Formula; Symmetry; Method; Remark; Configurational energy relative to the ordered P-62m structure containing 0% unlike pairs [meV atom⁻¹]
Sc6ZnS2; P-62c; OFR2; doubtful: it includes the strain energy of another functional's geometry; -43.21